Within PBEsol + dilute-defect thermodynamics, tantalum trialuminide (space group I4/mmm) (off-stoichiometric, +0.2 at.% Ta, Strukturbericht D0_22) (remark: the same calculation in r2SCAN missed its lab check on diffusion in compounds; a lower path may exist) is found to have an effective activation energy at 300 °C of diffusion by the divacancy, formation plus migration (along c) of 6.86 eV.

AlZr (space group Cmcm) (Al-rich by 0.2 at.%) was studied in PBEsol + dilute-defect thermodynamics (remark: the same calculation in r2SCAN missed its lab check on diffusion in compounds; a lower path may exist), where its effective activation energy at 300 °C of diffusion by the divacancy, formation plus migration (along c) equals 5.36 eV.

MoAl5 (space group R-3c) (Al-rich by 0.2 at.%) was studied in r²SCAN + dilute-defect thermodynamics (remark: this method missed its lab check on diffusion in compounds; a lower path may exist), where its effective activation energy at 300 °C of diffusion by the divacancy, formation plus migration (in the basal plane) equals 5.14 eV and its effective activation energy at 300 °C of diffusion by the Mo interstitial, formation plus migration (in the basal plane) equals 8.19 eV.

TiAl2 (space group Cmmm) (0.2 atomic percent excess aluminum, in the setting with a shorter than b) was studied in RPBE + dilute-defect thermodynamics (remark: the same calculation in r2SCAN missed its lab check on diffusion in compounds; a lower path may exist), where its effective activation energy at 300 °C of diffusion by the divacancy, formation plus migration (along b) equals 3.74 eV and its effective activation energy at 300 °C of diffusion by the Ti interstitial, formation plus migration (along b) equals 6.71 eV.

dipalladium silicide (space group P-62m) (Si-rich by 0.2 at.%) was studied in RPBE + dilute-defect thermodynamics (remark: the same calculation in r2SCAN missed its lab check on diffusion in compounds; a lower path may exist; may depend on the cell's size; the crystal distorts easily, so it may depend on the cell), where its effective activation energy at 300 °C of diffusion by the divacancy, formation plus migration (along c) equals 2.66 eV.

Within RPBE + dilute-defect thermodynamics, titanium trialuminide (space group I4/mmm) (off-stoichiometric, +0.2 at.% Ti, Strukturbericht D0_22) (remark: the same calculation in r2SCAN missed its lab check on diffusion in compounds; a lower path may exist) is found to have an effective activation energy at 300 °C of diffusion by the divacancy, formation plus migration (along c) of 5.79 eV.

Within r²SCAN + dilute-defect thermodynamics, dinickel silicide (space group Pnma) (Ni-rich by 0.2 at.%) (remark: this method missed its lab check on diffusion in compounds; a lower path may exist) is found to have an effective activation energy at 300 °C of diffusion by the divacancy, formation plus migration (along b) of 2.53 eV.

vanadium trialuminide (space group I4/mmm) (off-stoichiometric, +0.2 at.% V, Strukturbericht D0_22) was studied in PBEsol + dilute-defect thermodynamics (remark: the same calculation in r2SCAN missed its lab check on diffusion in compounds; a lower path may exist; uses lower magnetic states in which it wasn't relaxed), where its effective activation energy at 300 °C of diffusion by the divacancy, formation plus migration (along c) equals 6.27 eV.

Within RPBE + dilute-defect thermodynamics, pentamolybdenum trisilicide (space group I4/mcm) (Si-rich by 0.2 at.%) (remark: the same calculation in r2SCAN missed its lab check on diffusion in compounds; a lower path may exist) is found to have an effective activation energy at 300 °C of diffusion by the divacancy, formation plus migration (along c) of 4.58 eV.

Within RPBE + dilute-defect thermodynamics, AlRe2 (space group I4/mmm) (Al-rich by 0.2 at.%) (remark: the same calculation in r2SCAN missed its lab check on diffusion in compounds; a lower path may exist) is found to have an effective activation energy at 300 °C of diffusion by the divacancy, formation plus migration (in the basal plane) of 7.43 eV, an effective activation energy at 300 °C of diffusion by the Al interstitial, formation plus migration (in the basal plane) of 6.25 eV and an effective activation energy at 300 °C of diffusion by the Re interstitial, formation plus migration (in the basal plane) of 8.89 eV.